Computed values

Crystal  Symmetry  Method  Frequency of the lowest Γ-point optical mode (negative values denote imaginary frequencies) [cm^-1]
LaPdSn  P$\bar{6}$m2, hexagonal  GGA-PBEsol  89.32